DFT results

We ran HSE06 hybrid DFT on Be substituting for Ru in RuO2 (Pa-3) (1 in 8) and found that its density of states within about 0.4 eV of the Fermi level is 0.278 states/eV per atom.
We ran GGA-PBEsol on V$_{\mathrm{P}}$ (q = 0) in hexagonal Nb$_4$B$_2$SnP (P$\bar{6}$m2, hexagonal) (32-atom simulation cell) and found that its density of states within about 0.4 eV of the Fermi level is 0.439 states/eV per atom.
When triclinic CrAu$_8$Ag$_2$ (P$\bar{1}$, triclinic) is calculated with optPBE-vdW (remark: not the ground state), the density of states within about 0.4 eV of the Fermi level is 0.369 states/eV per atom, the spin polarisation near the Fermi level is 18.04 % and the largest spin moment on one atom is 3.534 μB.
When Fe2Pd8Ag (C2/m) is calculated with HSE06 hybrid DFT, the density of states within about 0.4 eV of the Fermi level is 0.405 states/eV per atom, the spin polarisation near the Fermi level is -48.67 % and the largest spin moment on one atom is 3.788 μB.
When Ru substituting for V in AlB2-type VB2 (P6/mmm) (1 in 8) is calculated with GGA-PBEsol, the density of states within about 0.4 eV of the Fermi level is 0.460 states/eV per atom.
When Hg$_{\mathrm{Ga}}$ (next to 8 Ga and 4 La) in tetragonal LaScGa$_6$ (P4/mmm, tetragonal) (1 of 24 replaced) is calculated with r2SCAN+SOC, the density of states within about 0.4 eV of the Fermi level is 0.420 states/eV per atom.
When trigonal Mg$_3$RhPt$_2$ (P$\bar{3}$m1, trigonal) is calculated with optB88-vdW, the density of states within about 0.4 eV of the Fermi level is 0.241 states/eV per atom.
We ran GGA-PBEsol on In$_{\mathrm{Al}}$ in tetragonal LaRhAl$_4$Si$_2$ (P4/mmm, tetragonal) (1 of 16 replaced) and found that its density of states within about 0.4 eV of the Fermi level is 0.323 states/eV per atom.
We ran r2SCAN+rVV10 on Ru$_{\mathrm{Co}}$ (9-fold site) in tetragonal Co$_5$Sn$_7$ (I4mm, tetragonal) (1 of 15 replaced) and found that its density of states within about 0.4 eV of the Fermi level is 0.578 states/eV per atom.
When triclinic Sr$_3$Zn$_8$Ga$_3$ (P$\bar{1}$, triclinic) is calculated with GGA-PBEsol, the density of states within about 0.4 eV of the Fermi level is 0.415 states/eV per atom.
When tetragonal Nb$_3$Au$_2$ (I4/mmm, tetragonal) is calculated with r2SCAN+D3(BJ)-ATM+SOC, the density of states within about 0.4 eV of the Fermi level is 0.627 states/eV per atom.
We ran r2SCAN meta-GGA on V$_{\mathrm{Cu}}$ (q = 0) (site 2 of 5) in orthorhombic SrMgCu$_{10}$ (Pmmm, orthorhombic) (24-atom simulation cell) and found that its density of states within about 0.4 eV of the Fermi level is 0.328 states/eV per atom.
We ran HSE06 hybrid DFT on monoclinic Au$_3$In$_4$ (C2/m, monoclinic) and found that its density of states within about 0.4 eV of the Fermi level is 0.315 states/eV per atom.
When Ca$_{\mathrm{Mg}}$ (next to 2 Ag, 8 Mg and 2 Y) in orthorhombic Mg$_4$YAg (Pmma, orthorhombic) (1 of 16 replaced) is calculated with r2SCAN+D3(BJ)-ATM, the density of states within about 0.4 eV of the Fermi level is 0.489 states/eV per atom.
We ran r2SCAN+rVV10 on orthorhombic La$_2$Ir$_3$CuP$_4$ (C222, orthorhombic) and found that its density of states within about 0.4 eV of the Fermi level is 0.412 states/eV per atom.
When Ti$_{\mathrm{Ga}}$ (q = 0) (site 1 of 2) in tetragonal Ti$_2$Ga$_5$ (P4/mbm, tetragonal) (42-atom simulation cell) is calculated with GGA-PBEsol, the density of states within about 0.4 eV of the Fermi level is 0.597 states/eV per atom.
When V$_{\mathrm{Al}}$ (q = 0) in hexagonal Mg$_6$ZnAl (P$\bar{6}$m2, hexagonal) (48-atom simulation cell) is calculated with r2SCAN meta-GGA (remark: doubtful), the density of states within about 0.4 eV of the Fermi level is 0.324 states/eV per atom.
We ran GGA-PBEsol on triclinic Ir$_7$Rh$_3$ (P$\bar{1}$, triclinic) and found that its density of states within about 0.4 eV of the Fermi level is 1.059 states/eV per atom.
When Co$_{\mathrm{Rh}}$ (q = 0) in cubic RhCo$_3$N (Pm$\bar{3}$m, cubic) (40-atom simulation cell) is calculated with GGA-PBEsol, the density of states within about 0.4 eV of the Fermi level is 1.207 states/eV per atom, the spin polarisation near the Fermi level is -51.72 %, the net spin moment of the cell is 46.54 μB and the largest spin moment on one atom is 2.010 μB.
We ran rVV10 on V$_{\mathrm{Sn}}$ (q = 0) (next to 1 C) in monoclinic Sn$_3$Si$_3$CGe$_5$ (Cm, monoclinic) (36-atom simulation cell) and found that its density of states within about 0.4 eV of the Fermi level is 0.200 states/eV per atom.
When Na$_{\mathrm{Si}}$ in trigonal Co$_2$AlSi$_2$ (P$\bar{3}$m1, trigonal) (8.33% Na doping) is calculated with HSE06 hybrid DFT, the density of states within about 0.4 eV of the Fermi level is 0.300 states/eV per atom.
When Hf$_{\mathrm{W}}$ (next to 8 W) in tetragonal NbW$_3$Mo$_2$ (P4/mmm, tetragonal) (1 of 12 replaced) is calculated with r2SCAN meta-GGA, the density of states within about 0.4 eV of the Fermi level is 0.428 states/eV per atom.
We ran r2SCAN meta-GGA on a neutral Co vacancy (5-fold site) in Y2CuCo3Ge4 (P-4m2) (30-atom cell) and found that its density of states within about 0.4 eV of the Fermi level is 0.570 states/eV per atom, its spin polarisation near the Fermi level is -6.41 % and its largest spin moment on one atom is 1.530 μB.
When trigonal Ti$_6$Ge$_2$Si (P31m, trigonal) is calculated with DFT-LDA, the density of states within about 0.4 eV of the Fermi level is 0.763 states/eV per atom.
When rhombohedral HfZrGe$_2$ (R$\bar{3}$m, rhombohedral) is calculated with HSE03, the density of states within about 0.4 eV of the Fermi level is 0.220 states/eV per atom.
We ran TM on Y$_{\mathrm{Ga}}$ (q = 0) (next to 5 Ga) in tetragonal YAuGa$_6$ (P4/mmm, tetragonal) (32-atom simulation cell) and found that its density of states within about 0.4 eV of the Fermi level is 0.317 states/eV per atom.
When monoclinic Ti$_2$NbCo$_6$Pt$_3$ (Pm, monoclinic) is calculated with SOGGA11, the density of states within about 0.4 eV of the Fermi level is 0.957 states/eV per atom.
When Ta5MoIr6 (Cm) (close pair) is calculated with HSE12+SOC, the density of states within about 0.4 eV of the Fermi level is 0.515 states/eV per atom.
When a neutral C vacancy in Hf3Ti2C2N3 (R-3m) (40-atom cell) is calculated with r2SCAN meta-GGA, the density of states within about 0.4 eV of the Fermi level is 0.310 states/eV per atom.
When W$_{\mathrm{Ta}}$ (site 2 of 4) in monoclinic Ta$_2$NbCN$_2$ (Cm, monoclinic) (1 of 12 replaced) is calculated with HSE06 hybrid DFT, the density of states within about 0.4 eV of the Fermi level is 0.314 states/eV per atom.
When Bi$_{\mathrm{Sb}}$ (site 2 of 3) in triclinic GeSb$_3$Se$_6$ (P1, triclinic) (1 of 9 replaced) is calculated with rVV10 (remark: doubtful: the cells may differ in a second way, such as a distortion that only some of them made, so their differences needn't come from the stated change), the density of states within about 0.4 eV of the Fermi level is 0.482 states/eV per atom.
When rhombohedral Au$_6$Cu$_7$ (R$\bar{3}$m, rhombohedral) is calculated with GGA-PBEsol, the density of states within about 0.4 eV of the Fermi level is 0.319 states/eV per atom, the shear modulus (Hill average) is 28.75 GPa, the Young's modulus (Hill average) is 81.52 GPa, the elastic constant C11 is 201.0 GPa, the elastic constant C12 is 148.0 GPa and the elastic constant C13 is 129.1 GPa.